Simulation summary

Meep, on r2SCAN+U gives Mn15WO32 (manganese tungsten oxide) (Fmmm) (gap: HSE06, wavelength: 365, period: 100, width: 30, height: 150) a WGP extinction ratio at 365 nm of 20.7 dB and a wire-grid polarizer transmittance at 365 nm of 70 %.